trigonal ZrSiCSn [P3m1] / MACE-MPA-0 (machine-learned potential) / lowest Γ-point phonon frequency excluding acoustic modes (imaginary reported as negative): -54.85 cm⁻¹
TaNbBi2 [Imm2] / DFT (PBEsol) / lowest Γ-point phonon frequency excluding acoustic modes (imaginary reported as negative): 82.56 cm⁻¹
trigonal MgSnN2 (magnesium tin nitride) [P3m1], -3% equibiaxial strain in (0001) / MACE-MPA-0+D3(BJ) (machine-learned potential) / lowest Γ-point phonon frequency excluding acoustic modes (imaginary reported as negative): 113.5 cm⁻¹
trigonal AlZrN2 (aluminum zirconium nitride) [P-3m1] / PET-OMat-S (machine-learned potential) / lowest Γ-point phonon frequency excluding acoustic modes (imaginary reported as negative): 146.4 cm⁻¹